Calculated properties

GGA-PBE gives SnGe3 in P3m1 a density of states within about 0.4 eV of the Fermi level of 0.107 states/eV per atom and a highest zone-centre vibration of the computed cell of 250.0 cm⁻¹.
GGA-PBEsol predicts that a sheet of FeIBr has a density of states within about 0.4 eV of the Fermi level of 0.943 states/eV per atom, a spin polarisation near the Fermi level of -90.38 % and a largest spin moment on one atom of 3.317 μB.
r²SCAN predicts that TiVSi4 (titanium vanadium silicide) in No. 13 has a density of states within about 0.4 eV of the Fermi level of 0.348 states/eV per atom.
WC gives Zn_Sn in intermetallic LiCdSn in No. 194 (25% Zn doping) a density of states within about 0.4 eV of the Fermi level of 0.220 states/eV per atom.
GGA-PBEsol predicts that intermetallic RuPtCoAl3 in No. 99 has a density of states within about 0.4 eV of the Fermi level of 0.394 states/eV per atom and a largest spin moment on one atom of 0.264 μB.
r²SCAN gives HfTi2N3 (hafnium titanium nitride) in No. 139 a density of states within about 0.4 eV of the Fermi level of 0.377 states/eV per atom.
r²SCAN predicts that FeB-type lanthanum monosilicide has a density of states within about 0.4 eV of the Fermi level of 0.764 states/eV per atom.
r²SCAN gives a neutral N interstitial in hcp Pd in P63/mmc (36-atom cell) (remark: doubtful) a density of states within about 0.4 eV of the Fermi level of 1.405 states/eV per atom.
r²SCAN gives Nb2C (niobium hemicarbide) in No. 164 (with -1% equibiaxial strain applied parallel to (0001)) a density of states within about 0.4 eV of the Fermi level of 0.392 states/eV per atom.
LDA predicts that Bi_Se in TaSe2 (tantalum(IV) selenide) in No. 194 (1 of 16 replaced) has a density of states within about 0.4 eV of the Fermi level of 0.638 states/eV per atom.
LDA gives Au2InGa2 in P63/mmc a density of states within about 0.4 eV of the Fermi level of 0.343 states/eV per atom.
r²SCAN gives V_S^{0} in millerite (nickel sulphide) (supercell size: 30 atoms) a density of states within about 0.4 eV of the Fermi level of 0.512 states/eV per atom.
PW91 gives intermetallic Ag3HgLi12 in No. 221 a density of states within about 0.4 eV of the Fermi level of 0.373 states/eV per atom.
GGA-PBE predicts that Zr substituting for Hf (site 1 of 3) in Hf5NbC2N4 in P-3m1 (20% Zr) has a density of states within about 0.4 eV of the Fermi level of 0.304 states/eV per atom.
revPBE predicts that TiZrNbN3 (titanium zirconium niobium nitride) in No. 42 has a density of states within about 0.4 eV of the Fermi level of 0.455 states/eV per atom.
GGA-PBE predicts that Pb_Al (next to 2 Al, 4 Cu and 4 Ru) in intermetallic RuCuAl3 in No. 107 (1 of 15 replaced) (remark: doubtful) has a density of states within about 0.4 eV of the Fermi level of 0.354 states/eV per atom.
r²SCAN gives Ag2Cu2In4Ni3Pd5 in No. 8 a density of states within about 0.4 eV of the Fermi level of 0.466 states/eV per atom and an energy of mixing from Ni4AgCuIn2 and Pd4AgCuIn2 in the Pm structure of 14.59 meV/atom.
GGA-PBEsol gives a (11-20) slab of NiAs-type ferrous telluride (8.0 Å slab) a density of states within about 0.4 eV of the Fermi level of 1.214 states/eV per atom, a spin polarisation near the Fermi level of -45.05 % and a largest spin moment on one atom of 2.089 μB.
LDA gives SiSnTe in No. 129 a density of states within about 0.4 eV of the Fermi level of 0.406 states/eV per atom.
AM05 predicts that intermetallic Li2MgHg in No. 123 has a density of states within about 0.4 eV of the Fermi level of 0.366 states/eV per atom, a shear modulus (Hill average) of 19.90 GPa, a Young's modulus (Hill average) of 49.50 GPa, a Poisson's ratio (Hill average) of 0.244, a longitudinal speed of sound in a polycrystal of 3.317 km/s and a transverse speed of sound in a polycrystal of 1.931 km/s.
GGA-PBEsol predicts that In2S2Se in No. 9 (remark: doubtful) has a density of states within about 0.4 eV of the Fermi level of 0.018 states/eV per atom.
r²SCAN gives HfZr2N3 (hafnium zirconium nitride) in No. 139 a density of states within about 0.4 eV of the Fermi level of 0.285 states/eV per atom.
rVV10 predicts that N_O (site 1 of 12) in WRe3O12 (tungsten rhenium oxide) in No. 25 (4.17% N doping) (remark: doubtful) has a density of states within about 0.4 eV of the Fermi level of 0.269 states/eV per atom.
LDA gives Cl_S (next to 3 Mo) in MoS2Se2Ta in No. 156 (25% Cl-doped, under -1.5% (0001) epitaxial strain) (remark: doubtful: the average over energy may be far from the value at the Fermi level itself, and can even change the other way) a density of states within about 0.4 eV of the Fermi level of 0.531 states/eV per atom.